Calculated properties

[hybrid DFT (HSE06)] diamond cubic Si (space group Fd3̄m, no. 227), tantalum substitutional, charge -1, spin 1, about Td symmetry, nucleus: Si with 4 Si at 2.36 Å, 6.67 Å from the atom with the most spin, mean of 12 alike (remark: the isotropic part lacks core polarization): ²⁹Si isotropic hyperfine coupling constant = -1.27 MHz, anisotropic ²⁹Si hyperfine constant b (A∥ = a + 2b) = -0.05 MHz